{"compound": "gas-phase dissociative ionization e⁻ + MgCl(NHMe) → Mg(NHMe) + Cl⁺ + 2 e⁻", "method": "PBE0-D3(BJ)//ωB97X-D3(BJ)", "remark": "not checked against measurements", "thermochemical threshold Eth(0 K) [eV]": 17.67}
{"compound": "CHCCHO* on Co(0001)", "method": "RPBE//rev-vdW-DF2", "remark": "the same calculation in rev-vdW-DF2 missed its lab check", "energy of adsorption (negative = exothermic) [eV]": -1.97, "formation energy E_f with respect to gaseous CH4, H2O and H2 [eV]": 5.11}